DFT results

At the RPBE-D3//r2SCAN+rVV10 level, BF3 adsorbed on the α-quartz SiO2 (0001) surface (9.7 geminal silanols nm⁻²) (coverage 0.70 per nm², intact) (remark: the same calculation in r2SCAN+rVV10 missed its lab check) shows an E_ads (negative for stable adsorption) of -0.24 eV.
According to HSE06-D3//r2SCAN+rVV10, GeH4 adsorbed on the clean, buckled-dimer Si(100)-p(2×2) surface (coverage 0.85 per nm², intact) (remark: the same calculation in r2SCAN+rVV10 missed its lab check; at best metastable, as a reacted form is lower in r2SCAN+rVV10) has an E_ads (negative for stable adsorption) of -0.60 eV.
According to RPBE-D3//r2SCAN+rVV10, Mo(NMe2)4 adsorbed on hydroxylated α-Al2O3(0001), with 15.3 bridging OH per nm² (coverage 0.73 per nm², intact) (remark: not checked against measurements) has an E_ads (negative for stable adsorption) of -0.86 eV.